Computed values

Within r²SCAN, Mg3TiIr2 (Fd-3m) is found to have a mean Bader charge (Mg) of 1.50 e, a mean Bader charge (Ti) of 1.45 e and a mean Bader charge (Ir) of -2.98 e. Cu2AsBr5 (No. 1) was studied in r²SCAN+rVV10, where its nearest neighbours (As–Br) equals 2.36 Å and its nearest neighbours (Cu–Br) equals 2.36 Å. ZnF2·2H2O (No. 12) was studied in r²SCAN+rVV10 shifted to the HSE06 gap, where its refractive index at 589 nm (at 35° from c) equals 1.46, its refractive index at 589 nm (along b) equals 1.51 and its refractive index at 589 nm (at 46° from a) equals 1.52. Within r²SCAN, NbNi4As2 (No. 136) is found to have a volume of 13 Å³ per atom.